Calculated properties

When TiO2 in the rutile structure with Ti partially replaced by Mg and Ta (4 and 8, respectively, in 12 formula units) (minimum-energy configuration among those sampled, fully optimized, P42/mnm symmetry, axes as in undistorted rutile, ordered a ≤ b) is calculated with PBEsol (remark: the same calculation in PBEsol on the r2SCAN+rVV10 structure missed its lab check), the clamped-ion permittivity ε∞,a is 4.98, the ε^∞_bb is 4.98 and the ε^∞_cc is 5.44.

When the reaction O-H* + MoCl5 → O-MoCl4* + HCl at a full inhibitor layer of aniline (bound by aniline + OH* → C6H6N* + H2O; 4.2 per nm²) on Cu2O(100) with 5.6 bridging OH per nm² (a model of copper's native oxide) (1.43 nm² cell) is calculated with optB88-vdW//r2SCAN+rVV10 (remark: not checked against measurements), the saddle-point energy relative to the isolated reactants is 1.39 eV, the change in transition-state energy on inhibition, inhibited minus uninhibited, most favourable site on each surface is 3.12 eV, the reaction energy with the products still adsorbed, referenced to the separated reactants is -0.06 eV and the overall reaction energy, separated reactants to separated products is 0.26 eV.

When the breaking of the Si-N bond by F⁻(aq) in silicon nitride modeled as the cluster Si(OH)3-NHSiH3 (with 3 extra explicit water molecules and 1 M etchant, via an associative route) is calculated with ωB97M-V/SMD//B3LYP-D4 (remark: this method missed its lab check), the electronic energy of the reactant complex relative to the isolated reactants is -59.2 kJ/mol, the electronic energy of the first transition state (Si-F bond formation) relative to the separated reactants is -41.9 kJ/mol, the electronic energy of adduct IM1 with respect to the separated reactants is -56.6 kJ/mol, the TS2 electronic energy (H transfer, vs. free reactants) is -12.9 kJ/mol, the E_elec rel. to isolated reactants (2nd intermediate, adduct) is -23.7 kJ/mol and the ΔE(TS3, H transfer) relative to isolated reactants is -14.8 kJ/mol.

We ran r2SCAN+rVV10 on EtOH adsorbed on Co(0001), with a full layer of H in fcc hollows (not dissociated, surface concentration 1.19E14 cm-2) and found that its Bader charge on the adsorbate (net, positive for electron loss) is 0.00 e, its adsorption-induced work function change is -0.23 eV and its magnitude of the net Hirshfeld spin moment on the adsorbate is 0.01 μ_B.

We ran r2SCAN on HSE06 geometries on interstitial Ni in monoclinic HfO2 in P21/c (charge +1, spin 1/2, about Ci symmetry, nucleus: Hf with 7 O at 2.04 to 2.25 Å, 3.78 Å from the atom with the most spin, mean of 2 alike) (remark: hardly checked against measurements for such a metal; the isotropic part lacks core polarization) and found that its ¹⁷⁷Hf isotropic hyperfine parameter a_iso is 0.89 MHz and its axial hyperfine constant b of hafnium-177 with A∥ = a + 2b is 0.36 MHz.

We ran rev-vdW-DF2 on the elementary step AlH(CH3)2* + * → AlH(CH3)* + CH3* on Al-terminated RuAl(100) (remark: this method missed its lab check; the saddle has no imaginary mode on a rigid slab) and found that its forward activation barrier from the adsorbed reactant is 0.67 eV and its ETS relative to the gas-phase reactant is -1.32 eV.

We ran LC-ωPBE-D3(BJ)/SMD//B3LYP-D4 on the aqueous cleavage of the Si-O bond of Si(CH3)3-OSiH3 (a cluster model of a low-k organosilicate) by water (helped by H2PO4⁻) (direct mechanism with no adduct intermediate, 3 additional explicit waters, etchant concentration 1 mol/L) (remark: this method missed its lab check) and found that its overall free-energy barrier ΔG‡ (25 °C, largest climb from the reactants or any earlier minimum) is 126.7 kJ/mol and its lg(k/s⁻¹) per bond from Eyring theory at 25 °C and c(etchant) = 1 mol/L is -9.4.

We ran ωB97M-V//ωB97X-D3(BJ) on the homogeneous gas reaction MoO2Br2 + H2O → MoO(OH)2Br2 (addition route) and found that its Eckart κ(T) for the highest transition state at T = 100 °C is 4.9, its Eckart κ(T) for the highest transition state at T = 200 °C is 2.5, its Eckart κ(T) for the highest transition state at T = 300 °C is 1.8 and its Eckart κ(T) for the highest transition state at T = 400 °C is 1.5.

When an isolated slab with 6 metal-atom layers built from bulk P42/nmc HfO2 in the (101) orientation (indexed using lattice parameters 3.6, 3.6 and 5.2 Å, nothing adsorbed, 2 La-for-Hf substitution(s) with 1 O vacancy per 45 Å² cell, dopants at the film center) is calculated with PBEsol on r2SCAN+rVV10 geometries (remark: not checked against measurements; includes the doped film's leaving its phase), the ΔE_sol(La) (hex. La2O3 in, monoclinic HfO2 out) is -0.537 eV per La and the absolute change on doping in the vacuum-level difference between the two faces is 0.43 eV.

We ran rev-vdW-DF2 on an ordered monolayer of the thiol C2H6S (R-SH → RS* + ½ H2, R = ethyl) on clean Ni(111) (1-molecule cell, 3.85 molecules/nm²) (remark: not checked against measurements; uncertain by about 0.2 μB) and found that its adsorption-induced change in the spin magnetic moment of the ferromagnetic slab is -0.4 μB per molecule.

We ran scalar-relativistic Hartree-Fock on the Br + Rh system (two neutral atoms in free space) (pair energy minus the sum of the isolated-atom energies, lowest state found) (remark: not checked against measurements; the basis may hold a barely bound electron too tightly) and found that its interatomic potential at 0.35 Å is 6487.2 eV and its interatomic potential at 0.4 Å is 4576.3 eV.

When an O atom (bonded to 2 In and 1 Zn; to 2 In, 1 Ga and 1 Zn without the defect; 2.51 Å from the defect) at an O vacancy (charge +2; the missing O was bonded to 2 In and 2 Ga; nearest metals Ga at 2.2 Å, In at 2.3 Å, Ga at 2.3 Å, In at 2.7 Å and Zn at 3.0 Å) in a-InGaZnO4 is calculated with r²SCAN (remark: such values missed their lab check; a learned potential made the glass; includes a lasting rearrangement of the glass), the ¹⁷O quadrupolar coupling constant C_Q is 5.13 MHz and the quadrupolar asymmetry parameter ηQ is 0.28.

We ran optB88-vdW//rev-vdW-DF2 on fluorite-type CoSi2 (remark: not checked against measurements) and found that its Gf at 200 °C (harmonic phonon calculation) is -0.357 eV/atom, its Gf at 300 °C (harmonic phonon calculation) is -0.356 eV/atom and its Gf at 400 °C (harmonic phonon calculation) is -0.355 eV/atom.

We ran r2SCAN+rVV10 on the polar Pca2₁ phase of ZrO2 with 3.12 cat.% Sr and compensating vacancies on 1.56% of O sites (biaxially strained (0%) (001) film, one Zr31SrO63 special quasi-random supercell, monodomain state, direction 1 the long axis and direction 3 the polar axis, with P measured from fluorite) (remark: not checked against measurements) and found that its elastic stiffness C44 is 84 GPa, its elastic stiffness C55 is 81 GPa and its elastic stiffness C66 is 113 GPa.

We ran HSE06 on the point defect P_O in alpha-Al2O3 (μ_tot(q = +7) = 0 μB, μ_tot(q = +6) = 1 μB) (remark: it has rearranged away from the named sites; one charge is never the lowest (negative U); the same atoms are lower as another defect; an unsure charge correction; such energies were too low in their lab check) and found that its Eem^vert (e⁻ capture, initial q = +7) is 3.07 eV, its Franck-Condon photoionization energy for electron release from charge +6 is 6.58 eV, its vertical luminescence energy for valence-band hole capture, initial defect charge +6 is 1.54 eV and its optical ionization energy (vertical) for hole detrapping from charge +7 is 5.04 eV.

We ran r2SCAN+rVV10 on Hf0.5Zr0.5O2 in the orthorhombic Pbcn structure with 12.5% Sc and 12.5% Ta substitution on the cation sublattice (zero pressure, one Hf12Zr12Sc4Ta4O64 SQS) (remark: not checked against measurements) and found that its E − E_Pca2_1 is 52.8 meV per formula unit.

We ran r2SCAN+rVV10 with PBEsol's Born charges and ε∞ on LaYbO3 perovskite and found that its static dielectric constant ε0 (at 0 K) is 30.1.

We ran B2GP-PLYP-D3(BJ)//ωB97X-D3(BJ) on the gas-phase ion-pair formation e⁻ + Mo(C2H4)(CO)2 → Mo(CO)2⁻ + C2H4⁺ + e⁻ (remark: not checked against measurements) and found that its thermodynamic energy threshold E_thr at 0 K is 11.03 eV.

When the aqueous cleavage of the Si-O bond of Si(OSiH3)(OH)2-OSiH3 (a cluster model of SiO2) by HF2⁻ (3 further explicit waters, etchant at 1 mol/L, associative path) is calculated with r2SCAN-D4/SMD//B3LYP-D4 (remark: this method missed its lab check; the change with temperature is unreliable), the lg(k/s⁻¹) per bond from Eyring theory at 80 °C and c(etchant) = 1 mol/L is 5.6.

We ran ωB97M-V/SMD//B3LYP-D4 on the second intermediate in the aqueous cleavage of the Sn-O bond of Sn(OH)3-OSi(OH)3 (a cluster model of a silicate of Sn) by HCl (3 further explicit waters, etchant at 1 mol/L, its parts already together, a path on which the metal first binds the new group; at this point: with the bond whole and a new group other than water on the metal) and found that its Sn-O Wiberg bond order (bond to the leaving group) is 0.27, its partial charge on the central Sn from IAO population analysis is 1.83 e, its IAO atomic charge on the departing O atom is -0.87 e and its WBI of the newly formed Sn–Cl bond is 0.68.

When the aqueous equilibrium [Fe(C3H3O4)(H2O)5]²⁺ ⇌ [Fe(C3H2O4)(H2O)4]⁺ + H2O + H⁺ (ligand, in any protonation state: malonate) is calculated with ωB97M-V/SMD//B3LYP-D4 with no outer waters and a literature proton hydration energy (remark: this method missed its lab check; the method's mean absolute error on like measurements is 4.1 log units), the −log₁₀ Ka (T = 25 °C) is -7.1 and the standard reaction free energy ΔG° at 25 °C is -40.3 kJ/mol.

We ran harmonic transition-state theory on RPBE//rev-vdW-DF2 on decomposition of adsorbed CCCHCO to adsorbed CHCO and adsorbed C2 on the Mo(110) surface and found that its log₁₀ of the forward rate constant kf (s⁻¹) at 200 °C is 5.7, its log₁₀ of the forward rate constant kf (s⁻¹) at 300 °C is 7.0, its log₁₀ of the forward rate constant kf (s⁻¹) at 400 °C is 7.9 and its log10(k_rev/s⁻¹) at 300 °C, per site at unit coverages is 0.1.

When defect complex of an oxygen vacancy and an added nitrogen atom near the a-SiO2/a-InGaZnO4 heterointerface (model 2) (within non-crystalline SiO2, 1.7 Å from interface no. 1) is calculated with HSE06 (remark: one site in one model), the total spin magnetisation in charge state -1 is 0.00 μ_B, the minimum bond length at the N atom (N–Si bond), charge state -1 is 1.623 Å and the net atomic charge on the N atom from IAO population analysis, charge state -1 is -1.22 e.

We ran rev-vdW-DF2 on Zr/TiN(100) (single adatom, bare surface) (remark: the same calculation in r2SCAN+rVV10 missed its lab check on barriers; the program warned about an electronic state) and found that its adatom migration barrier for hopping in the most favorable direction is 0.179 eV.